First-principles data

Crystal & Space group & Case & Method & Remark & Result \\
\hline
bare (111) facet of bixbyite-structured Y₂O₃ & - & reaction Y(SCH3)* + CH3SH(g) → Y(SCH3)2* + H* (on O) at a top Y atom (originally bonded to 5 O), simulation cell with a 1.94 nm² cross-section parallel to the surface & rev-vdW-DF2//r2SCAN+rVV10 & not checked against measurements; a state may be metastable & ligand uptake energy (negative = exothermic) -1.02 eV \\
reaction Ru(dmbd)(CO)3* → Ru(dmbd)(CO)2* + CO* on Al-terminated RuAl(100) precovered with 22.3 Ru per nm² & - & 1.61 nm² cell, dmbd: 2,3-dimethylbutadiene & harmonic transition-state theory on RPBE//rev-vdW-DF2 & an adsorbed state may be short-lived; it may split as it lands; the search may have missed a lower arrangement of the layer; may be too fast, as any rise to the separated fragments isn't counted & log10 kf(200 °C) in s⁻¹ 12.2; log10 kf(300 °C) in s⁻¹ 12.4; log10 kf(400 °C) in s⁻¹ 12.5 \\
rhombohedral Bi (101̄1) surface & R3̄m & A7-type, 18.7 Å thick slab, stepped surface, 2D cell a = 9.06 Å, b = 9.80 Å, γ = 62°, one of its two faces, the Bi atom at a depth of 0.59 Å below the topmost atom & r2SCAN & may depend on the slab's thickness & Bader charge 0.00 e; minimum Bi-Bi distance 3.04 Å \\
amorphous InGaZnO4 with 6.9 OH per nm² & - & intact adsorbed HF, coverage 0.86 per nm² & r2SCAN on r2SCAN+rVV10 geometries & one small patch, and a learned potential made the glass; the surface is metastable, as it has a lower form; at best metastable, as a reacted form is lower; a bond of the surface opens & adsorbate-induced vacuum level shift relative to the adsorbate-free surface 0.62 eV \\